First-principles data

formula & case & theory & remark & result \\
\hline
bare Si0.5Ge0.5(100), with buckled dimers (p(2×2)) & surface Ge atom (bonded to 3 Si, and to B of the adsorbate; 0.4 Å below the adsorbate-free surface's top heavy atom) beside reacted BF3 (split into BF2 (on Ge) and F (on Si)), coverage 0.82 per nm² & r2SCAN on r2SCAN+rVV10 geometries & one random arrangement of the alloy; other products may be lower & atoms-in-molecules (AIM) charge on Ge in the ground state -0.18 e; Bader atomic charge q(Ge) in the core-hole final state, hole charge counted -0.87 e \\
hydrogen-passivated Ge(100)-2×1 surface with a single H on every dimer atom & surface Ge atom (bonded to 3 Ge, and to Si of the adsorbate; level with the adsorbate-free surface's top heavy atom) beside the adsorbed product of the step Ge-H* + SiCl4 → Ge-SiCl3* + HCl, surface concentration Γ = 0.78 nm⁻² & r2SCAN on r2SCAN+rVV10 geometries & the product may have lower forms & atoms-in-molecules (AIM) charge on Ge in the ground state -0.07 e; Bader atomic charge q(Ge) in the core-hole final state, hole charge counted -0.55 e \\
wurtzite AlN & pair made of a titanium-on-aluminum substitution and a germanium-on-aluminum substitution, charge -2, atom: Ge with 3 N at 1.99 to 2.10 Å and 1 Ti at 2.40 Å, part of the defect & r2SCAN & - & QTAIM atomic charge of Ge in the ground state 0.65 e \\
Ge_Ta substitutional defect in amorphous Cu$_{50}$Ta$_{50}$ & mean value over the sites sampled & r2SCAN & a learned potential made the glass & Bader charge on the Ge atom -0.72 e; Bader atomic volume of Ge 17.5 Å^3; local moment on the Ge atom 0 μ_B; d$_{min}$(Ge–X), X = any neighbouring atom 2.49 Å \\